formula; space group; system; method; remark; result
reaction Al(CH3)* → Al* + CH3* on Al-terminated Al3Ti(110) precovered with 5.7 Al(CH3) per nm²; -; lateral cell area: 1.4 nm²; optB88-vdW//rev-vdW-DF2; "the same calculation in rev-vdW-DF2 missed its lab check on clean surfaces' barriers; the layer has a lower arrangement that the search missed; the barrier may be too high, as the path starts above the reactants' lowest state; the saddle has no imaginary mode on a rigid slab; the search may have missed a lower arrangement of the layer"; "barrier height from the adsorbed reactant to the transition state 0.66 eV; difference in gas-referenced transition-state energy between the covered and clean surfaces (covered − clean) -0.23 eV"
outward hopping of atomic N at the Ru(10-11) facet; -; least tightly bound of 7 adsorbed N per cell (10.6 per nm²), returning to its most stable surface site from its most stable site up to 2.15 Å below, with the others kept on the surface; RPBE + harmonic transition-state theory on rescaled rev-vdW-DF2 geometries and vibrations; "not checked against measurements; the highest saddle may be that of a move along the surface"; "lg(k/s⁻¹) at 200 °C 0.5; lg(k/s⁻¹) at 300 °C 2.7; lg(k/s⁻¹) at 400 °C 4.3"
zinc(II) sulfide; F-43m; S on Zn's site at the S core of the 30° Shockley partial, Burgers vector 1/6⟨112⟩, line along ⟨110⟩, glide plane (111), core structure: glide set, unreconstructed, one defect per 15.2 Å of line; r2SCAN; -; "dNN(S) at the dislocation core, q = 0 2.04 Å; Löwdin charge on S at the dislocation core in charge state 0 0.05 e; separation between the most favourable binding site and the centre of the dislocation core in charge state 0 3.3 Å; excess Voronoi volume of its most stable site in the clean dislocation core, for charge state 0 -0.4 %"
reaction W(cyclo[CCHCHCHCHCH])* → W* + cyclo[CCHCHCHCHCH]* on Si-terminated tetragonal WSi2(112) precovered with 14.5 Si per nm²; -; lateral cell area: 1.24 nm²; RPBE//rev-vdW-DF2; "an adsorbed state may be short-lived; the surface itself rearranges; the layer rearranges into a lower form than its reference; the search may have missed a lower arrangement of the layer"; reverse activation energy relative to the separately adsorbed products 1.12 eV